Simulation summary

[HSE06] spinel Sc2MnS4, ε_[001] = +1.6%, uniaxial: calculated band gap = 1.86 eV